Computed values

hydroxylated β-Ga2O3(010), with 5.8 terminal OH and 5.8 bridging OH per nm², reaction O-H* + Sn(OMe)4 → O-Sn(OMe)3* + MeOH (first ligand exchange), 1.37 nm² cell | RPBE//r²SCAN+rVV10 (remark: not checked against measurements) | reaction energy (from the separated reactants to the separated products) 0.33 eV | reaction energy (from the separated reactants to the separated products, at the best site found) -0.66 eV | reaction energy (from the separated reactants to the adsorbed products, before desorption) -0.13 eV | desorption energy of the gaseous product 0.46 eV
the reaction CH3OH* → CH3O* + H* on Ru(0001) precovered with 2.0 CH2CHCHCH2 per nm², 1.02 nm² cell | RPBE//rev-vdW-DF2 (remark: not checked against measurements) | reaction energy (each species adsorbed separately) -0.51 eV